Compound; Symmetry; Theory; Result
Ag2Zn9In; R-3m; r2SCAN; "shortest Zn–Zn distance 2.52 Å; minimum silver–zinc bond distance d_min 2.92 Å; minimum zinc–indium bond distance d_min 2.94 Å"
ThPaNi₂As₂; #164; r2SCAN; bulk resistivity times mean free path along the axis where the product is largest 35.7 ×10⁻¹⁶ Ω m²
C₈H₁₂FeN₂O₄S; #26; r²SCAN+rVV10; volume per atom 9.0 A^3/atom
Zn₃GaAl; #186; r2SCAN; "L* value 96; a* coordinate in CIELAB color space 1; CIELAB b* 0.00; metric chroma C*_ab 1"
CuTi₂O₂(PO₄)₂; #14; HSE06; maximum absolute local magnetic moment on Cu (atomic-sphere integration) 0.77 Bohr magnetons
Ag₂(O₂)F₃; #2; r2SCAN; "Ag 4d contribution to N(E_F) in states per eV per Ag atom 0.14; O 2p contribution to N(E_F) in states per eV per O atom 0.036; F 2p contribution to N(E_F) in states per eV per F atom 0.045"
K₂PdI₄ (potassium tetraiodopalladate(II)); #139; r²SCAN+rVV10; "hole effective mass in the ab plane 0.55 m_e; c-axis hole mass m_h,c 4.6 m_e"
Tl₃Np₂PuSe₆; #12; r²SCAN+rVV10; "average partial charge on thallium by Bader partitioning 0.56 e; average partial charge on neptunium by Bader partitioning 1.78 e; average partial charge on plutonium by Bader partitioning 1.69 e; average partial charge on selenium by Bader partitioning -1.15 e"